DFT results

Crystal & Case & Method & Remark & Result \\
\hline
shorted capacitor of tetragonal (P42/nmc) HfO2 (100) between O-ended IrO2(100) electrodes & 8 cation planes thick, clamped to the polar phase's lattice, pseudocubic indices, fourfold axis in the plane along the polar phase's long axis, rutile IrO2 strained to fit the film, abrupt single-domain model, planes counted from an interface, mean of both sides & r²SCAN+rVV10 & not checked against measurements; the electrode is strained by up to 5.1%; the film didn't stay uniform, so its phase and any polarization are only the starting ones; an electrode reconstructed & avg. cation Bader charge, cation plane no. 1 2.63 e; avg. cation Bader charge, cation plane no. 2 2.65 e; avg. cation Bader charge, cation plane no. 3 2.66 e; avg. cation Bader charge, cation plane no. 4 2.66 e \\
a shorted capacitor of polar (Pca21) Hf0.5Zr0.5O2 (111) between Ir(111) electrodes & 6 cation planes thick, ordered alloy, fcc Ir strained to fit the film, abrupt single-domain model, polarization counted from cubic fluorite, with 1/2 H added for each outermost cation at its top interface, polarized toward the top interface, planes counted from the interface that the polarization points away from & r²SCAN+rVV10 & not checked against measurements & avg. cation Bader charge, cation plane no. 1 2.60 e; avg. cation Bader charge, cation plane no. 2 2.67 e; avg. cation Bader charge, cation plane no. 3 2.67 e; avg. cation Bader charge, cation plane no. 4 2.68 e; avg. cation Bader charge, cation plane no. 5 2.67 e; avg. cation Bader charge, cation plane no. 6 2.57 e \\
a shorted capacitor of polar (Pca21) Hf0.5Zr0.5O2 (001) between O-ended RuO2(100) electrodes & 8 cation planes thick, ordered alloy, rutile RuO2 strained to fit the film, abrupt single-domain model, polarization counted from cubic fluorite, with 1 O removed for each outermost cation at its top interface, polarized toward the top interface, planes counted from the interface that the polarization points away from & r²SCAN+rVV10 & not checked against measurements; an electrode reconstructed & avg. cation Bader charge, cation plane no. 1 2.66 e; avg. cation Bader charge, cation plane no. 2 2.67 e; avg. cation Bader charge, cation plane no. 3 2.67 e; avg. cation Bader charge, cation plane no. 4 2.67 e; avg. cation Bader charge, cation plane no. 5 2.67 e; avg. cation Bader charge, cation plane no. 6 2.67 e \\
short-circuited Ru(0001)/Pca2_1-HfO2(111)/Ru(0001) heterostructure & 6 cation planes thick, hcp Ru strained to fit the film, abrupt single-domain model, polarization counted from cubic fluorite, with 1/2 O added for each outermost cation at its top interface, polarized away from the top interface, planes counted from the interface that the polarization points away from & r²SCAN+rVV10 & not checked against measurements & avg. cation Bader charge, cation plane no. 1 2.63 e; avg. cation Bader charge, cation plane no. 2 2.66 e; avg. cation Bader charge, cation plane no. 3 2.66 e; avg. cation Bader charge, cation plane no. 4 2.66 e; avg. cation Bader charge, cation plane no. 5 2.66 e; avg. cation Bader charge, cation plane no. 6 2.52 e \\
short-circuited Cr(110)/Pca2_1-HfO2(001)/Cr(110) heterostructure & 8 cation planes thick, bcc Cr strained to fit the film, abrupt single-domain model, polarization counted from cubic fluorite, planes counted from the interface that the polarization points away from & r²SCAN+rVV10 & not checked against measurements; the electrode is strained by up to 5.4% & avg. cation Bader charge, cation plane no. 1 2.41 e; avg. cation Bader charge, cation plane no. 2 2.66 e; avg. cation Bader charge, cation plane no. 3 2.66 e; avg. cation Bader charge, cation plane no. 4 2.66 e; avg. cation Bader charge, cation plane no. 5 2.66 e; avg. cation Bader charge, cation plane no. 6 2.66 e \\
ferroelectric orthorhombic (Pca2_1) Hf0.5Zr0.5O2(001) sandwiched between short-circuited Ni(001) electrodes & 6 cation planes thick, ordered alloy, fcc Ni strained to fit the film, abrupt single-domain model, polarization counted from cubic fluorite, planes counted from the interface that the polarization points away from & r²SCAN+rVV10 & not checked against measurements & avg. cation Bader charge, cation plane no. 1 2.58 e; avg. cation Bader charge, cation plane no. 2 2.67 e; avg. cation Bader charge, cation plane no. 3 2.67 e; avg. cation Bader charge, cation plane no. 4 2.67 e; avg. cation Bader charge, cation plane no. 5 2.67 e; avg. cation Bader charge, cation plane no. 6 2.41 e \\
short-circuited TaN(111)/Hf0.5Zr0.5O2(001)/TaN(111) capacitor with a polar Pca2_1 film and Ta-terminated electrodes & 8 cation planes thick, ordered alloy, rock-salt TaN strained to fit the film, abrupt single-domain model, polarization counted from cubic fluorite, with 1/2 O removed for each outermost cation at its top interface, polarized toward the top interface, planes counted from the interface that the polarization points away from & r²SCAN+rVV10 & not checked against measurements; an electrode reconstructed & avg. cation Bader charge, cation plane no. 1 2.28 e; avg. cation Bader charge, cation plane no. 2 2.66 e; avg. cation Bader charge, cation plane no. 3 2.67 e; avg. cation Bader charge, cation plane no. 4 2.67 e; avg. cation Bader charge, cation plane no. 5 2.67 e; avg. cation Bader charge, cation plane no. 6 2.67 e \\
a shorted capacitor of wurtzite Al0.67Sc0.33N (0001) between Ru(0001) electrodes & 8 cation planes thick, ordered alloy with zigzag chains of the rarer cation, hcp Ru strained to fit the film, abrupt single-domain model, with 1/3 N added for each outermost cation at its top interface, polarized toward the top interface, planes counted from the interface that the polarization points away from & r²SCAN+rVV10 & not checked against measurements & avg. cation Bader charge, cation plane no. 1 2.20 e; avg. cation Bader charge, cation plane no. 2 2.23 e; avg. cation Bader charge, cation plane no. 3 2.23 e; avg. cation Bader charge, cation plane no. 4 2.23 e; avg. cation Bader charge, cation plane no. 5 2.23 e; avg. cation Bader charge, cation plane no. 6 2.23 e \\
zero-bias junction of w-Al0.86Sc0.14N(0001) with N-terminated VN(111) on both sides & 8 cation planes thick, ordered alloy with zigzag chains of the rarer cation, rock-salt VN strained to fit the film, abrupt single-domain model, planes counted from the interface that the polarization points away from & r²SCAN+rVV10 & not checked against measurements; an electrode reconstructed & avg. cation Bader charge, cation plane no. 1 2.32 e; avg. cation Bader charge, cation plane no. 2 2.33 e; avg. cation Bader charge, cation plane no. 3 2.33 e; avg. cation Bader charge, cation plane no. 4 2.33 e; avg. cation Bader charge, cation plane no. 5 2.33 e; avg. cation Bader charge, cation plane no. 6 2.33 e \\